DFT results

Compound  Method  Remark  Result
Ge/Si0.59375Ge0.40625, (001) orientation, at the in-plane lattice constant of Si0.59375Ge0.40625  HSE06 with spin–orbit coupling  -  electron barrier from the first layer into the second -0.305 eV; hole barrier from the first layer into the second 0.618 eV; calculated first layer's gap 0.664 eV; calculated second layer's gap 0.978 eV
P2_1/c La2Si2O7(001) on a P4_2/mnm RuO2(101) substrate  r2SCAN+rVV10  this method missed its lab check  static permittivity of the film's bulk crystal along the normal 10.7; electronic permittivity of the film's bulk crystal along the normal 3.27
Pnma CaZrO3(010) on a Fm-3m Cu(100) substrate  r2SCAN+rVV10  it rests on a soft mode; this method missed its lab check  static permittivity of the film along the normal 47.1
Im-3m W(110) on Fd-3m PrMg2(110)  r2SCAN+rVV10  -  work of separation 2.97 J/m²; shortest distance across 2.71 Å; contact potential 1.47 eV
I4/mmm Hf3Te2(001) on a F-43m ZnSe(100) substrate  r2SCAN+rVV10  -  shortest distance across 3.07 Å; interface dipole -0.72 eV
NiAl(110) deposited on SnO2(101) (rutile structure)  r2SCAN+rVV10 with HSE06 band edges  the interface didn't stay intact  electron barrier -0.25 eV
P-4m2 CdZnTe2(100) [zincblende (110)] on a F-43m ZnSe(110) substrate  r2SCAN+rVV10  -  work of separation 0.17 J/m²; shortest distance across 2.73 Å; interface dipole -0.21 eV
largely disordered PtTi on amorphous HfO2 with 4.5 O/nm² between them  r2SCAN with HSE06 band edges  a learned potential made the glass; doubtful  hole barrier 3.849 eV
Ta(110)–monolayer WSSe (S side down) interface  r2SCAN+rVV10 with HSE06 band edges  this method failed a lab check: a barrier's change between two contacts, against spectra  electron barrier 0.685 eV; hole barrier 1.245 eV
C2/c Nb2O5(100) on a Pmc2_1 AlInN2(010) [wurtzite (10-10)] substrate  r2SCAN+rVV10  -  work of separation 1.27 J/m²; shortest distance across 2.10 Å; interface dipole 1.41 eV
β-Al0.75Ga1.25O3/β-Al0.5Ga1.5O3, (010) orientation, at the in-plane lattice constant of β-Al0.5Ga1.5O3  a dielectric-dependent hybrid with spin–orbit coupling  this method failed a lab check: barrier for holes  hole barrier from the first layer into the second -0.037 eV
a-Al2O3 with a largely disordered NbNi overlayer, with 4.5 O/nm² at the interface  DFT (r2SCAN)  a learned potential made the glass; this method failed its lab check  effective work function 4.011 eV
Au(001) on HfSiO4(100) (zircon structure)  r2SCAN+rVV10  -  spacing 2.02 Å
CdSe/CdS, (001) orientation, at the in-plane lattice constant of InP  HSE06 with spin–orbit coupling  -  electron barrier from the first layer into the second 0.134 eV; hole barrier from the first layer into the second 0.654 eV; calculated first layer's gap 1.304 eV; calculated second layer's gap 2.092 eV
Pt(111) on HfO2(100) (polar orthorhombic hafnia structure)  r2SCAN+rVV10  -  spacing 1.79 Å
Amm2 KNbO3(010) on Fm-3m HfO2(110)  r2SCAN+rVV10  -  work of separation 1.75 J/m²; shortest distance across 1.92 Å; interface dipole 0.29 eV
Ni2Si on top of Si(100), with Ge segregation  DFT (r2SCAN)  -  interface energy 1.12 J/m²
a-Al2O3 with a crystalline AuRe overlayer, with 7 O/nm² at the interface  DFT (r2SCAN)  a learned potential made the glass  work function of the parted electrode 5.801 eV; unrelaxed work of separation 1.864 J/m²
TaSi2 on top of Si(110), with Mo segregation  DFT (r2SCAN)  -  interface energy 1.23 J/m²
β-Al1.25In0.25Ga0.5O3/β-Ga2O3, (−201) orientation, at the in-plane lattice constant of β-Al0.5Ga1.5O3  a dielectric-dependent hybrid with spin–orbit coupling  this method failed a lab check: barrier for holes  hole barrier from the first layer into the second -0.094 eV
Pnma YF3(010) on I4/mmm Ca4P2O(001)  r2SCAN+rVV10  -  work of separation 0.47 J/m²; shortest distance across 2.32 Å; interface dipole 0.39 eV
ZrC on top of α-Ga2O3(0001)  DFT (r2SCAN)  -  interface energy -2.38 J/m²
P2_1/c As2Se3(010)/Fddd InOF(101)  r2SCAN+rVV10 with HSE06 band edges  -  valence offset (film less substrate) 2.12 eV; conduction offset (film less substrate) 0.94 eV
P-6m2 InSe(0001) on a R-3m Al4C3(0001) substrate  r2SCAN+rVV10  -  work of separation 0.33 J/m²; shortest distance across 3.15 Å; interface dipole 0.10 eV